Computed values

| compound | space group | case | method | remark | result |
|---|---|---|---|---|---|
| the reaction O2* → 2 O* on Ru(0001) precovered with 2.9 tmm per nm² | - | 1.02 nm² cell, tmm: trimethylenemethane | optB88-vdW//rev-vdW-DF2 | the same calculation in rev-vdW-DF2 missed its lab check on clean surfaces' barriers; no saddle, as the path falls straight to the products; the top lies below the separated reactants or products | maximum energy along the proposed path relative to the separately adsorbed products 3.41 eV |
| amorphous In-Ga-Zn oxide (In:Ga:Zn = 1:3:2) | - | O atom (bonded to 2 Ga and 1 Zn at 1.85 to 2.03 Å), defect-free, quenched sample 7 | r2SCAN with semicore states | such values missed their lab check; a learned potential made the glass; the sign means little, as η is near 1 | ¹⁷O C_Q 5.00 MHz |
| Si-substituted ZrO2 in the antipolar orthorhombic Pbca structure (3.12% of cation sites) with uncompensated vacancies on 3.12% of the O sublattice | - | stress-free, one quasi-random Zr31SiO62 cell | r2SCAN+rVV10 | not checked against measurements | total energy difference with respect to the polar Pca2_1 polymorph -15.1 meV per formula unit |
| neutral Ne atom interacting with a neutral Ta atom in vacuum | - | lowest electronic state found, classical scattering by the repulsive part of the potential, Ne striking Ta at rest, by laboratory energy | scalar-relativistic r2SCAN | not checked against measurements | elastic stopping cross section at 111 eV 65.6 eV Å²; elastic stopping cross section at 333 eV 117 eV Å²; elastic stopping cross section at 1112 eV 205 eV Å²; elastic stopping cross section at 3335 eV 306 eV Å² |
| Si-Si scission by F⁻(aq) (Si model cluster: SiH2(OH)-Si(OH)3) | - | 3 further explicit waters, etchant at 1 mol/L, associative path | ωB97M-V/SMD//B3LYP-D4 | this method missed its lab check; the change with temperature is unreliable | Gibbs energy of activation at 80 °C taken as the largest increase from the reactants or any preceding minimum 79.0 kJ/mol; log10 of the Eyring rate constant per bond (s⁻¹) at 80 °C and 1 M etchant 1.2 |
| CH3NH2/δ-Ni2Si(100) (Ni-terminated, axes b < a < c) | - | - | rev-vdW-DF2 | - | minimum bond length from adsorbed-species nitrogen to surface nickel 2.00 Å; adsorbate C–H bond length 1.10 Å; adsorbate C–N bond length 1.48 Å; adsorbate N–H bond length 1.02 Å |
| tetragonal YGa6 | P4/nbm, no. 125 | r2SCAN structure | r2SCAN + Boltzmann transport with a constant mean free path | not checked against measurements | three-axis average of the transverse orbital MR at a field-mean free path product of 100 T nm 3.7 %; three-axis average of the transverse orbital MR at a field-mean free path product of 1000 T nm 100 %; orbital Δρ/ρ (B ∥ I, three-axis average, Bℓ = 100 T nm) 0.59 %; orbital Δρ/ρ (B ∥ I, three-axis average, Bℓ = 1000 T nm) 7.1 % |
| gaseous Ir(PF3)4 | - | name: tetrakis(trifluorophosphine)iridium | ωB97X-D3(BJ) | - | zero-point vibrational energy 1.184 eV |